1. theta-Al₂O₃, complex of a magnesium-for-aluminum substitution and interstitial hydrogen (Mg_Al–Hᵢ), S = 1/2 center of charge -1 and roughly C1 symmetry, on the Al site coordinated by 6 O at 1.93 Å on average: DD-PBE0 on HSE06 geometries (remark: this charge is never the stable one) net spin on all the Al atoms 0.09 electrons, net spin on all the H atoms 0.51 electrons, net spin on all the Mg atoms 0.00 electrons, net spin on all the O atoms 0.40 electrons